First-principles data

DFT (LDA) gives a cadmium dopant on an aluminum site (CdAl) in RuCuAl2 (P4/mmm, tetragonal) (1/16 substitution) a density of states within about 0.4 eV of the Fermi level of 0.392 states/eV per atom.
revPBE predicts that D022 VAl3 (I4/mmm, tetragonal) has a density of states within about 0.4 eV of the Fermi level of 0.267 states/eV per atom.